Calculated properties

compound, functional, remark, result
the reaction SiBr3* → SiBr2* + Br* on Si-terminated tetragonal MoSi2(112), rev-vdW-DF2, the saddle has no imaginary mode on a rigid slab; the saddle is mainly another motion than the bond's breaking, "dTS(Br-Si), breaking bond 2.42 Å; net Bader charge of the adsorbate at the transition state -0.42 e; change in forward activation energy on including zero-point energy -0.02 eV"
Br transfer from adsorbed SiBr3 to the Si/Ti-terminated C54-TiSi2(131) surface (unit cell with a < b < c) to give SiBr2* and Br*, rev-vdW-DF2, a reactant or product has no intact minimum; further bonds break past the saddle, "dTS(Br-Si), breaking bond 3.60 Å; abs(ν_imag) at the TS, rigid slab 43 1/cm; net Bader charge of the adsorbate at the transition state -0.97 e; change in forward activation energy on including zero-point energy -0.01 eV"
the reaction SiBr2I2* → SiBrI2* + Br* on Si-terminated TiSi(210) (axes b < c < a), rev-vdW-DF2, an earlier saddle may be higher; it probably has a faster way to split; the saddle is mainly another motion than the bond's breaking, "dTS(Br-Si), breaking bond 2.93 Å; abs(ν_imag) at the TS, rigid slab 29 1/cm; net Bader charge of the adsorbate at the transition state -0.95 e; change in forward activation energy on including zero-point energy -0.01 eV"
dissociation of adsorbed SiBrI2 into SiI2* and Br* on Si-terminated NbSi2(10-12), rev-vdW-DF2, -, "dTS(Br-Si), breaking bond 2.71 Å; abs(ν_imag) at the TS, rigid slab 68 1/cm; net Bader charge of the adsorbate at the transition state -0.59 e; change in forward activation energy on including zero-point energy -0.01 eV"